First-principles data

compound, symmetry, case, theory, remark, result, measured
WNbO5, "Amm2, No. 38", -, LDA, -, formation energy per atom -2.8 eV atom⁻¹, -
Ni3AuInBi, P3m1, -, LAK, -, D(E) averaged from about 0.2 eV below to about 0.2 eV above EF 0.418 states/eV per atom, -
Sr2ZrRuO6, C2/m, "+1.5% uniaxial strain along [100], other dimensions held", MACE-MPA-0 (machine-learned potential), -, "E_strained − E_unstrained 2.204 meV atom⁻¹; uniaxial stress (+ tensile, − compressive) 3.465 GPa", -
SnPdCu2, "Fm-3m, No. 225", -, r2SCAN, -, theoretical band gap 0.0 eV, -
AlInNAs, "Pmm2, No. 25", -, PET-MAD-S 1.6 (machine-learned potential), -, mean atomic volume 18 A^3/atom, -
Mn4Ir3RhSi4, Pm, -0.8% uniaxial strain along [010], PBE, -, magnetization M 1.2 μ_B/atom, -
ZrSi2Ge3, "I-4m2, No. 119", -, PBEsol, without LO-TO splitting, highest optical phonon frequency at Γ 359 cm^-1, -
LuSi2NbO8, "I-4m2, No. 119", +3% biaxial strain in the (001) plane, LDA, -, "E_strained − E_unstrained 22.36 meV atom⁻¹; average in-plane normal stress (+ tensile, − compressive) 10.58 GPa", -
zinc blende aluminum antimonide, -, -1.5% biaxial strain in the (110) plane, PBE, -, D_calc 4.184 g/cm³; mean NN distance 2.668 Å; minimum first-shell coordination distance d_min of Al 2.668 Å; longest center-to-vertex distance in the Al coordination polyhedron 2.685 Å; ε⊥ (normal to the (110) plane) 0.936 %, unstrained AlSb (F-43m): density = 4.26 g/cm³ (300 K)
CdGeAs2 (cadmium germanium arsenide), "Amm2, No. 38", +2% biaxial strain in the (001) plane, r2SCAN, -, D(E) averaged from about 0.4 eV below to about 0.4 eV above EF 0.277 states/eV per atom, -
B1 hafnium carbide, -, -, r2SCAN, -, mean atomic volume 12 A^3/atom, -
PbAg4SrO4, "C2, No. 5", -, HSE06, -, theoretical band gap 2.9 eV, -